NaLiAl2Se4 (space group I-4) by GGA-PBEsol => single-crystal elastic constant C13 30.90 GPa, single-crystal elastic constant C33 31.78 GPa, single-crystal elastic constant C44 20.10 GPa, νH 0.345, longitudinal wave speed cL in a polycrystal 3.835 km s⁻¹, speed of sound (shear waves, polycrystal) 1.864 km s⁻¹
CoNiAgIr (space group Pmm2), on the lattice of CoNiAgCu by GGA-PBEsol (remark: without LO-TO splitting) => highest-frequency Γ mode without LO–TO splitting 313 cm-1
ZrAsSe (space group C2/m) by DFT-LDA => N(E) within ~0.4 eV of EF 0.187 states/eV per atom
Sc2GaN3 (space group P3m1) by HISS => volume 13.3 Å³/atom
strontium hexafluorotitanate (SrTiF6) (space group Fm-3m) by WC (remark: doubtful) => orientationally averaged effective hole mass (harmonic average) 6.375 m_e
cesium bromide (CsBr) (space group R3m) by GGA-PBEsol => incompressibility 12 GPa; vs measured: CsBr (CsCl structure, Pm-3m): bulk modulus 15.93 GPa (293 K, adiabatic, ultrasonic pulse)
InGa2Te2Se (space group Cm), +1.5% biaxial strain in the (001) plane by r2SCAN+D3(BJ) => longest Se bond length in the first coordination shell 2.671 angstrom, (001) out-of-plane strain -0.867 %
Zr8AgAuIn2 (space group C2/m), +3% biaxial strain in the (001) plane by r2SCAN+SOC (remark: doubtful) => strain energy Es 7.700 meV per atom
SnGe5 (space group P3m1), at 4.5 GPa by MS-B86bl => N(E) within ~0.2 eV of EF 0.032 states/eV per atom
ordered Na0.8Li0.2I (space group R-3m) by HSE => theoretical bandgap energy 4.73 eV
BaSrCo2Ga2Sn4 (space group Amm2), on the lattice of BaSrPt2Ga2Sn4 by r²SCAN => mean nearest-neighbour distance 2.648 angstrom, mean distance d_avg of the 5 nearest atoms from the Co site 2.535 angstrom
thallium hafnium bromide (Tl2HfBr6) (space group C2/m) by PET-MAD-S 1.6 (machine-learned potential) => volume 33.1 Å³/atom
InGa5B2P8 (space group R3m), on the lattice of InGa5B2As8 by MACE-MPA-0 (machine-learned potential) (remark: without LO-TO splitting) => highest-frequency Γ mode without LO–TO splitting 540 cm-1
Ga3AlP2As2 (space group R3m) by GGA-PBEsol => formation enthalpy -0.38 eV atom⁻¹
VNi2Ga (space group P4/mmm) by PET-OMat-S (machine-learned potential) => shear modulus (VRH average) 73.74 GPa, E_Hill 193.8 GPa, single-crystal elastic constant C11 250.1 GPa, single-crystal elastic constant C12 117.2 GPa, single-crystal elastic constant C13 147.2 GPa, single-crystal elastic constant C33 240.9 GPa
VWSe2Te2 (space group P3m1) by r²SCAN => net spin moment 0.17 μB/atom
NbWGe2Si2 (space group P4mm) by PET-OMAD-S (machine-learned potential) => volume 14.6 Å³/atom
copper(II) sulfide (CuS) (space group P6_3mc), +2.4% biaxial strain in the (0001) plane, other dimensions held by GGA-PBEsol => N(E) within ~0.4 eV of EF 0.810 states/eV per atom, strain energy Es 12.15 meV per atom, mean in-plane stress σ∥ (positive = tensile) 4.514 GPa
Ta5NbN6 (space group I4/mmm) by HSE => theoretical bandgap energy 0.00 eV
Ti3MoSi2 (space group Fmm2) by r2SCAN+SOC => volume 15.0 Å³/atom
In2AlAs3 (space group Cmc2_1) by r²SCAN (remark: without LO-TO splitting) => highest-frequency Γ mode without LO–TO splitting 346 cm-1
TiCuZnIn (space group Pmmm) by HSE (remark: doubtful: it relaxed to a cell whose proportions differ from the given one's by over 8%; without LO-TO splitting) => highest-frequency Γ mode without LO–TO splitting 266 cm-1
SrPbC4N4S4 (space group C2) by DFT-LDA (remark: doubtful: it includes the strain energy of another functional's geometry) => formation enthalpy -0.21 eV atom⁻¹
IrCuZnSn (space group I-4m2) by PET-OMAD-S (machine-learned potential) => volume 14.7 Å³/atom